In8Te3Se3S2, freestanding sheet; DFT (r2SCAN); energy of mixing from In4Se3S and In4Te3S as such sheets 0.024 meV/atom